Calculated properties

Crystal & Case & Functional & Remark & Result \\
\hline
m-HfO2 & substitutional Nb impurity at the Hf site paired with a substitutional Sc impurity at the Hf site, charge -1, spin 1/2, about C1 symmetry, nucleus: O with 1 Nb at 2.04 Å and 2 Hf at 2.04 to 2.14 Å, 2.04 Å from the atom with the most spin & HSE & - & isotropic ¹⁷O hyperfine constant A_iso 2.36 MHz; ¹⁷O anisotropic HFCC A_aniso (A∥ = A_iso + 2A_aniso) -3.71 MHz; eQV_zz/h at the ¹⁷O nucleus -1.49 MHz; EFG asymmetry (Vxx − Vyy)/Vzz 0.79; ∫(ρ↑ − ρ↓) dV over the atom's Voronoi cell 0.030 electrons; p contribution to the site's PAW-sphere spin magnetisation 0.005 electrons \\
IM2 (aqueous Si–Ge cleavage by OH⁻, Si(GeH3)(SiH3)(OH)-GeH3 cluster model of SiGe) & 3 further explicit waters, etchant at 1 mol/L, associative path; at this point: with the bond broken and a new group on the center & B3LYP-D4/C-PCM & - & Si(central)–Ge(leaving) bond length 4.118 Å \\
a-In–Ga–Zn–O with cation ratio In:Ga:Zn = 10:1:1 & metal atom (of those within 4 Å) whose 1s level changes most at an O vacancy (charge +2) & r²SCAN ΔSCF & not checked against measurements; a learned potential made the glass; without the cell's charged background, about 0.2 eV higher per unit of positive charge; some sites aren't minima in HSE06; some sites include a lasting rearrangement of the glass & average In 3d binding energy shift for 26 sites occupied by In, with respect to the In average in the defect-free film 0.35 eV; minimum In 3d core-level binding-energy shift over 26 In sites (relative to the In mean in the defect-free film) -0.19 eV; In 3d core-level binding energy shift relative to the In average in the defect-free film (maximum over 26 sites where the atom is In) 0.96 eV; average In 3d chemical shift for indium bonded to 4 O (5 sites, relative to the mean indium binding energy in the defect-free film) 0.54 eV; average In 3d chemical shift for indium bonded to 5 O (19 sites, relative to the mean indium binding energy in the defect-free film) 0.29 eV; average Zn 2p binding energy shift for 5 sites occupied by Zn, with respect to the Zn average in the defect-free film 0.37 eV \\
the reaction Rh(MeCp)(chd)* → Rh(cyclo[CH2CHCHCHCHCH])(MeCp)* + H* on Rh(211) precovered with 7.9 O per nm² & 1.78 nm² cell, chd: 1,3-cyclohexadiene & rev-vdW-DF2 & this method missed its lab check on clean surfaces' barriers; the surface itself rearranges; the layer rearranges into a higher form than its reference, and a lower one may exist; it binds differently on the clean surface; the clean surface's value is doubtful & coverage-induced shift of the transition-state energy from its clean-surface value, both relative to the gas phase 2.82 eV \\
polar orthorhombic (Pca21) Hf0.5Zr0.5O2 with Sc on 12.5% of the cation sites and Mo on 6.25% of the cation sites & stress-free, one quasi-random Hf13Zr13Sc4Mo2O64 cell & r²SCAN+rVV10 & not checked against measurements & bulk modulus (Voigt–Reuss–Hill average) 188 GPa; shear modulus G (VRH) 102 GPa \\
the reaction Rh(CH2CHCH2)(CO)2* → Rh(CH2CCH2)(CO)2* + H* on Si-terminated MnP-type RhSi(011) (axes b < a < c) precovered with 7.6 CH3 per nm² & 1.58 nm² cell & r²SCAN+rVV10//rev-vdW-DF2 & the same calculation in rev-vdW-DF2 missed its lab check on clean surfaces' barriers; the layer rearranges into a higher form than its reference, and a lower one may exist; the barrier may be far too high, as the path may not begin at the reactant's lowest pose; the search may have missed a lower arrangement of the layer; the barrier may be too low, as DFT didn't follow the whole path & energy barrier for the surface reaction from the adsorbed initial state 2.17 eV \\
substitutional W on the Al site at the Σ7(321)[-111] symmetric tilt grain boundary in CsCl-type RuAl & solute coverage 1.0 atoms/nm² & GGA-PBEsol & not checked against measurements; the solute's site lies off the boundary plane & lowest segregation energy relative to the same kind of site in bulk RuAl (negative if bound) 0.20 eV \\
splitting of adsorbed O2 into 2 adsorbed oxygen atoms on the iridium (111) surface carrying 1.9 cyclopentadienyl groups per square nanometer & simulation cell of 1.61 nm² in the surface plane & RPBE//rev-vdW-DF2 & not checked against measurements; an adsorbed state may be short-lived; the layer has a lower arrangement that the search missed & reaction energy for separately adsorbed reactants and products -1.95 eV \\
β-Si3N4(0001) with 6.0 NH2 and 6.0 NH per nm², after adding 2.7 HCl per nm² & one impact of a neutral 25 eV Ar atom, incident along the normal, aimed at a point 0.1 Å from the highest Si atom, on a line that passes 1.66 Å from H 4.3 Å above the top and 1.73 Å from N 3.3 Å above the top, slab at 0 K, at the moment of the greatest force on the projectile & r²SCAN molecular dynamics & one trajectory, not a mean & force F exerted on the projectile 15.9 eV/Å; distance between the projectile and the nearest H atom 1.78 Å; depth of the incident particle beneath the highest host atom (negative when above) -1.56 Å \\
[VCl2(OH)2(H2O)2]⁻(aq) & S = 1 state in an octahedral environment & B3LYP-D4/C-PCM with no outer waters & - & d(O–H) of the most positively charged hydrogen 0.971 Å; E_ZPE 202.5 kJ/mol; number of atoms directly bonded to the vanadium atom 6 \\
amorphous In-Ga oxide (In:Ga = 1:5) & In atom (with a share of the trapped electrons; neighbours O at 2.09, 2.11, 2.25 and 2.33 Å; nearest metal Ga at 2.63 Å; 2.56 Å from the defect) at interstitial H (charge -1; as a hydroxyl; nearest metals Ga at 2.4 Å, In at 2.6 Å, Ga at 2.6 Å, Ga at 2.9 Å and In at 3.2 Å) & LAK ΔSCF on r²SCAN geometries & not checked against measurements; a learned potential made the glass; metals trap two of the electrons, and in HSE06 such forms are almost never as stable as charge +1; includes a lasting rearrangement of the glass; without the cell's charged background, about 0.2 eV higher per unit of positive charge & In 3d core-level binding energy shift relative to the In average in the defect-free film -0.48 eV \\
amorphous In-Ga oxide (In:Ga = 2:1) & O atom (bonded to 3 In and 1 Ga; 3.01 Å from the defect) at an O vacancy (charge +2; the missing O was bonded to 1 In and 2 Ga; nearest metals Ga at 2.1 Å, In at 2.2 Å, Ga at 2.6 Å, Ga at 2.8 Å and In at 3.6 Å) & HSE06 on r²SCAN geometries & such values missed their lab check; a learned potential made the glass; includes a lasting rearrangement of the glass & C_Q(¹⁷O) -3.29 MHz \\